Simulation summary

Within r²SCAN, TaCoSi in Pnma is found to have an average DOS within approximately ±0.4 eV of the Fermi level of 0.395 states/eV per atom, a G<sub>Hill</sub> of 149.5 GPa, a Young's modulus (Voigt–Reuss–Hill average) of 374.7 GPa, a Poisson's ratio from the Hill-averaged bulk and shear moduli of 0.253, a polycrystalline longitudinal elastic wave velocity v<sub>l</sub> of 6.308 km/s and a shear sound speed (polycrystalline) of 3.628 km/s.
Ga3Al3N5P in Pmm2 (-1.5% uniaxial strain along [010], other dimensions held) was studied in r²SCAN (remark: doubtful: the average over energy may be far from the value at the Fermi level itself, and can even change the other way), where its average DOS within approximately ±0.4 eV of the Fermi level equals 0.029 states/eV per atom.
Within r2SCAN+D3(BJ), HfTi4Se10 in P-3m1 is found to have an average DOS within approximately ±0.4 eV of the Fermi level of 0.268 states/eV per atom.
Cu<sub>4</sub>In<sub>2</sub>ScTi in No. 123 (P4/mmm order with 100% unlike pairs) was studied in optPBE-vdW, where its average DOS within approximately ±0.4 eV of the Fermi level equals 0.371 states/eV per atom.
Within PBEsol+SOC, ZrMn6GaPb5 in P-6m2 (remark: not the ground state) is found to have an average DOS within approximately ±0.4 eV of the Fermi level of 0.938 states/eV per atom, a maximum site-projected spin moment of 3.339 μ_B and a magnitude of the largest atomic orbital magnetic moment of 0.028 μ_B.
Cu<sub>4</sub>PdPtZn<sub>6</sub> in No. 139 was studied in HSE, where its average DOS within approximately ±0.4 eV of the Fermi level equals 0.253 states/eV per atom.
Within HSE, epsilon-cobalt in No. 213 (-3% biaxial strain in the (110) plane) is found to have an average DOS within approximately ±0.4 eV of the Fermi level of 0.329 states/eV per atom, a spin polarisation in the vicinity of the Fermi level of -43.67 % and a maximum site-projected spin moment of 2.039 μ_B. Experimentally, unstrained Co (phase not stated) has an ordered moment of 1.71 μB (for Co, net of 3d and 4s parts, neutron diffraction).
Within rVV10, C<sub>24</sub>H<sub>12</sub>Cl<sub>4</sub>N<sub>4</sub>O<sub>2</sub>S<sub>8</sub> in No. 2 is found to have an average DOS within approximately ±0.4 eV of the Fermi level of 0.081 states/eV per atom.
Within optB86b-vdW, Hf<sub>4</sub>S<sub>8</sub>Te<sub>2</sub>Zr in No. 156 is found to have an average DOS within approximately ±0.4 eV of the Fermi level of 0.257 states/eV per atom.
Within GGA-PBEsol, AuMnZn<sub>6</sub> in No. 123 (spins alternating (001) planes) is found to have an average DOS within approximately ±0.4 eV of the Fermi level of 0.369 states/eV per atom, a maximum site-projected spin moment of 2.907 μ_B and a ΔE vs. FM start of 0.64 meV per Mn atom.
Al<sub>4</sub>MoNb<sub>3</sub> in No. 25 was studied in vdW-DF2, where its average DOS within approximately ±0.4 eV of the Fermi level equals 0.718 states/eV per atom.
Ga<sub>3</sub>Mo<sub>2</sub>O<sub>12</sub>W in No. 12 was studied in mTASK, where its average DOS within approximately ±0.4 eV of the Fermi level equals 0.149 states/eV per atom.